{"formula": "β-Si3N4(0001) surface with 6.0 NH2 groups and 6.0 NH groups per nm²", "case": "etch step (*N)2(*NH)Si(SH) + HF(g) + H2O(g) → (*N)2SiF(SH) + *NH2 + H2O(g) (HF breaking the Si-N back bond (to *NH), with H2O as the proton's relay), computational cell spanning 1.50 nm² in the surface plane", "xc": "rev-vdW-DF2//r²SCAN+rVV10", "remark": "not checked against measurements; the path runs on past a lower adduct", "energy of reaction for infinitely separated reactants and products [eV]": 1.35, "energy of the adsorbed products relative to the separated reactants [eV]": 0.78, "energy required to desorb the volatile reaction product [eV]": 0.57}
{"formula": "ordered Hf0.5Zr0.5O2", "sg": "Pc", "case": "La–F defect pair (La(Zr)–F(O)), polar orthorhombic phase, Hf and Zr in alternate (001) planes, charge -1, spin 1/2, on the O site with 1 Hf and 2 Zr at a mean 2.11 Å, about C1 symmetry, nucleus: Zr with 7 O at 2.07 to 2.22 Å, 3.3 Å from the atom with the most spin", "xc": "PBEsol on HSE06 geometries", "remark": "hardly checked against measurements for such a metal; this charge is never the stable one; much of the isotropic part may be the PAW potential's error; the isotropic part is numerically unsure by about 3 MHz; the orbital term is left out, and may be large; the isotropic part lacks core polarization", "isotropic ⁹¹Zr HFCC [MHz]": 20.7}
{"formula": "amorphous oxide of In and Zn in the atomic ratio 1:5", "case": "Zn atom (bonded to 4 O at 1.86 to 2.04 Å), pristine structure from quench run 5", "xc": "DFT (r2SCAN)", "remark": "such values missed their lab check; a learned potential made the glass", "⁶⁷Zn quadrupole coupling constant (C_Q) [MHz]": -26.2, "asymmetry ηQ of the quadrupole coupling tensor": 0.21}
{"formula": "PH3 adsorbed on α-cristobalite SiO2(101) with 4.9 Cl per nm²", "case": "coverage 0.61 per nm², intact", "xc": "r²SCAN+rVV10 in VASP", "remark": "not checked against measurements", "adsorption energy E_ads (negative = exothermic) [eV]": -0.23}